Computed values

Compound, Space group, System, Functional, Remark, Result
ML WSe2, -, "one impact of a neutral 25 eV Kr atom, incident along the normal, on a line that passes 0.51 Å from Se at the top and 1.48 Å from W 1.7 Å below the top, slab at 0 K, depths below the host's highest atom, negative above it", r2SCAN molecular dynamics, "one trajectory, not a mean", instantaneous slab kinetic energy (t = 478.8 fs) 5.68 eV
4H-SiC(0001) surface with 1 ML OH (one per outermost Si atom), -, "ordered monolayer of the silanetriol C11H26O3Si (O-H* + R-Si(OH)3 → O-Si(OH)2R* + H2O, R = undecyl), 4.07 molecules per nm², 1 per cell", rev-vdW-DF2, this kind of calculation missed its lab check; on the hexagonally stacked one of this polytype's two terraces; such tilts were far too large; the silanes aren't cross-linked, tail tilt angle θ from the surface normal 43 °
reaction Rh(CH2CHCHCH2)(Cp)* → Rh(CH2CHCCH2)(Cp)* + H* on Rh(211) precovered with 7.9 O per nm², -, 1.78 nm² cell, harmonic transition-state theory on rev-vdW-DF2, "this method missed its lab check on clean surfaces' barriers; the surface itself rearranges; the layer rearranges into a higher form than its reference, and a lower one may exist; may be too fast, as any rise to the separated fragments isn't counted", log10 k_fwd (s⁻¹) at 200 °C 3.7; log10 k_fwd (s⁻¹) at 300 °C 5.5; log10 k_fwd (s⁻¹) at 400 °C 6.8; decadic logarithm of the reactive sticking coefficient at 300 °C in the absence of blocking by the layer 0.0
gaseous RhCp(vtms)(CO), -, name: carbonyl(cyclopentadienyl)(vinyltrimethylsilane)rhodium, binary-encounter-Bethe (BEB) theory on Hartree-Fock orbitals with an ωB97M-V threshold, not checked against measurements, peak total electron-impact ionisation cross-section 34.5 Å²; incident electron energy at maximum ionization cross section 76 eV
C, Fd-3m, "Ge on C's site next to S on C's site, charge -1, spin 1/2, about Cs symmetry", r2SCAN on HSE06 geometries, -, net spin magnetization summed over all C sites 0.74 electrons; net spin magnetization summed over all Ge sites 0.01 electrons; net spin magnetization summed over all S sites 0.26 electrons
the reaction Mo(C6H6)2* → Mo(cyclo[CCHCHCHCHCH])(C6H6)* + H* on Mo(321) precovered with 10.8 NH per nm², -, 1.67 nm² cell, harmonic transition-state theory on optB88-vdW//rev-vdW-DF2, "the same calculation in rev-vdW-DF2 missed its lab check on clean surfaces' barriers; an adsorbed state may be short-lived; it may split as it lands; may be too fast, as any rise to the separated fragments isn't counted", log10 k_fwd (s⁻¹) at 200 °C 6.4; log10 k_fwd (s⁻¹) at 300 °C 7.5; log10 k_fwd (s⁻¹) at 400 °C 8.2
fcc Cu Σ3(111)[1-10] symmetric tilt GB (coherent twin) with Mg solute, -, "substituting for Cu, 6.02 solute atoms per nm²", r2SCAN meta-GGA, the solute's site lies off the boundary plane, shortest magnesium-copper distance 2.53 Å; Bader-analysis charge state of the magnesium solute (negative = electrons gained) 1.58 e; expansion normal to the boundary relative to the clean boundary 0.15 Å
"bare Si(100), with buckled dimers (p(2×2))", -, "band of the symmetric Hf-Cl stretch of Cl bonded to Hf (one mode per cell) at the reacting site after the step HfCl3* → HfCl2* + Cl* (earlier: HfCl4 dissociates at its bond to Cl), 1.2 nm² cell", r2SCAN+rVV10, the product may have lower forms, harmonic frequency ω 378 cm-1